Simulation summary

r²SCAN run on (010)-oriented Ti3AlN surface (Cmcm, #63) finished: surface energy = 2.37 J/m2
r2SCAN+rVV10 run on (150)-oriented TaNiB surface (Cmcm, #63), no spin finished: surface energy = 3.47 J/m2
r²SCAN run on (213)-oriented ZrGa3 surface (I4/mmm, #139) finished: surface energy = 1.40 J/m2
r²SCAN run on (012)-oriented neodymium orthoantimonate surface (P21/c, #14) finished: surface energy = 1.16 J/m2
r²SCAN run on (103)-oriented Co2Be surface (I4/mmm, #139) finished: surface energy = 2.57 J/m2
r²SCAN run on (11-2)-oriented Hf4CuGe4 surface (C2/m, #12) finished: surface energy = 1.39 J/m2
r²SCAN run on (100)-oriented Mn11Pd21 surface (P4/mmm, #123) finished: surface energy = 1.65 J/m2
r²SCAN run on (211)-oriented Ge3P4 surface (P-43m, #215) (remark: may be polar) finished: surface energy = 0.74 J/m2
r²SCAN run on (011)-oriented TaBeZn surface (Imma, #74) finished: surface energy = 2.35 J/m2
r²SCAN run on (210)-oriented Cu3PSe2S2 surface (Pmn21, #31) finished: surface energy = 0.32 J/m2
r²SCAN run on (001)-oriented Fe5Ir surface (Cmmm, #65) finished: surface energy = 2.52 J/m2
GGA-PBEsol run on (170)-oriented Sm3Co2Ge3 surface (Cmcm, #63), no spin finished: surface energy = 1.19 J/m2